At the r²SCAN level, Co3MoN4 [I-42m] shows a formation energy of -0.10 eV per atom.
According to r2SCAN+rVV10, CrFe3As3 [P21/m] has a ρ_calc of 7.22 g/cm3, an energy above the convex hull of competing phases of 84 meV per atom, a cohesive energy of 4.07 eV per atom and a Fermi-level density of states of 0.51 per eV per atom.